Calculations on cubic Rb3SO4F (No. 215) with SevenNet-l3i5 (machine-learned potential) yield a longitudinal acoustic velocity (polycrystalline average) of 3.657 km s⁻¹, a S-wave velocity of the polycrystalline material of 2.052 km s⁻¹ and an elastic-constant Debye temperature TD of 247.6 K.